DFT results

Q: What does DFT (r2SCAN) give for VK3O3S (#11)?
A: The C46 is -1.8 GPa.

Task: estimate the DFT (r2SCAN) result for KSnO5P (#33).
Answer: heat of formation -2.28 eV atom⁻¹

Q: What does r2SCAN+rVV10 give for Sn4As6P (#9)?
A: The density of states at the Fermi level is 0.27 per eV per atom.

Task: estimate the hybrid DFT (HSE06) result for PaK3S8 (#121).
Answer: theoretical smallest direct band-gap energy Eg,dir 2.72 eV, theoretical band gap including spin-orbit coupling 2.49 eV and theoretical lowest direct energy gap with spin–orbit effects 2.52 eV

Task: estimate the r2SCAN+rVV10 result for C12H9BrN2 (#2).
Answer: electron DOS effective mass 6.1 mₑ, NC (300 K) 3.8e+20 cm^-3, energy difference between the first and second conduction bands 0.01 eV, hole mass 4.3 mₑ, density-of-states mass md* for holes 4.8 mₑ and effective density of states in the valence band at 300 K 2.7e+20 cm^-3

Task: estimate the DFT (r2SCAN) result for Zn3Ir2Ba (#63).
Answer: reflectivity for light of wavelength 450 nm 46 %, reflectivity for light of wavelength 550 nm 52 %, reflectivity for light of wavelength 633 nm 55 % and reflectivity for light of wavelength 650 nm 57 %

Q: What does DFT (r2SCAN) give for Pd2HgRbF8 (#2)?
A: The saturation magnetisation μ_0M_s is 0.059 T.

Task: estimate the DFT (r2SCAN) result for Ga4Sc2Sr (#71).
Answer: reflectivity for light of wavelength 450 nm 40 %, reflectivity for light of wavelength 550 nm 41 %, reflectivity for light of wavelength 633 nm 45 % and reflectivity for light of wavelength 650 nm 46 %